Calculated properties

rev-vdW-DF2 gives MoOBr2 adsorbed on Mo/Si-terminated tetragonal MoSi2(110) a ΔE_ZPE,ads of 0.04 eV, a q_ads (Bader) of -1.84 e, a work-function difference between the surface with and without the adsorbate, one adsorbate per 1.25 nm² of 0.38 eV and a highest-frequency harmonic mode of the adsorbate of 518 1/cm.